Within HSE12, a neutral Al-on-Cu antisite (next to 6 Al, 2 Au and 4 Cu) in AuCu3Al2 [C2/c] (48-atom cell) is found to have a density of states within about 0.4 eV of the Fermi level of 0.185 states/eV per atom. A neutral Cu-on-Te antisite defect in tetragonal Bi2Cu2O4Te2Y [I4/mmm, No. 139] (33-atom cell) was studied in r2SCAN+D3(BJ), where its density of states within about 0.4 eV of the Fermi level equals 0.164 states/eV per atom. Within DFT (PBEsol), Zr on the Ta site (site 1 of 2) in orthorhombic RhTa [Pmma, No. 51] (1 in 12) is found to have a density of states within about 0.4 eV of the Fermi level of 0.839 states/eV per atom. Within r2SCAN meta-GGA, trigonal SZr2 [P-3m1, No. 164] is found to have a density of states within about 0.4 eV of the Fermi level of 0.433 states/eV per atom. Within optPBE-vdW, Ni substituting for Co (8-fold site) in FeCo4Ga3 [R-3m] (1 in 16) is found to have a density of states within about 0.4 eV of the Fermi level of 0.598 states/eV per atom, a spin polarisation near the Fermi level of -2.17 %, a net spin moment of the cell of 21.5 μB and a largest spin moment on one atom of 2.729 μB. Within r2SCAN+D4, orthorhombic ordered CaGa0.5Al0.5 [Cmcm, No. 63] is found to have a density of states within about 0.4 eV of the Fermi level of 0.553 states/eV per atom. Within OFR2, Hf substituting for Ti in TiV3 [Fm-3m] (1 in 8) is found to have a density of states within about 0.4 eV of the Fermi level of 1.789 states/eV per atom. Within GAM, monoclinic Ag7In2Sn [Cm, No. 8] is found to have a density of states within about 0.4 eV of the Fermi level of 0.311 states/eV per atom. Within DFT (PBEsol), orthorhombic AuIn2La3MgPt2 [Amm2, No. 38] is found to have a density of states within about 0.4 eV of the Fermi level of 0.642 states/eV per atom. A neutral La-on-Sc antisite in LaSc2Zn [P4/mmm] (32-atom cell) was studied in HSE06 hybrid DFT, where its density of states within about 0.4 eV of the Fermi level equals 0.829 states/eV per atom. Pt3Ti2NiAl9 [R3] was studied in DFT (PBEsol), where its density of states within about 0.4 eV of the Fermi level equals 0.517 states/eV per atom and its energy of mixing from PtNiAl3 and PtTiAl3 in the P3m1 structure equals 54.70 meV/atom. Ni on the Nb site in 2H-NbS2 (1 in 8) was studied in HSE06+D3(BJ) (remark: doubtful: the cells may differ in a second way, such as a distortion that only some of them made, so their differences needn't come from the stated change), where its density of states within about 0.4 eV of the Fermi level equals 0.332 states/eV per atom. CrRh3 [Pm-3m] was studied in AM05, where its density of states within about 0.4 eV of the Fermi level equals 0.977 states/eV per atom, its spin polarisation near the Fermi level equals 35.06 % and its largest spin moment on one atom equals 1.633 μB. Within DFT (PBEsol), a neutral Nb vacancy in tetragonal NbPt3 [I4/mmm, No. 139] (36-atom cell) is found to have a density of states within about 0.4 eV of the Fermi level of 0.654 states/eV per atom. A neutral Si vacancy (5-fold site) in orthorhombic CuLa2Pt4Si3 [C222, No. 21] (40-atom cell) was studied in vdW-DF3-opt1, where its density of states within about 0.4 eV of the Fermi level equals 0.529 states/eV per atom. Ag5Au2 [C2/m] was studied in r2SCAN meta-GGA, where its density of states within about 0.4 eV of the Fermi level equals 0.250 states/eV per atom.